DFT results

ScZnAlO4 in R3m / PET-OMAD-S (machine-learned potential) / lowest zone-center optical phonon frequency (negative if imaginary) 104.7 cm-1 / average lattice thermal conductivity at 300 K 12.12 W/m·K / κ_L perpendicular to c at 300 K 15.68 W/m·K / lattice contribution to the c-axis thermal conductivity at 300 K 4.999 W/m·K / isotropic average of the lattice thermal conductivity tensor at 300 K in the absence of isotopic disorder 12.34 W/m·K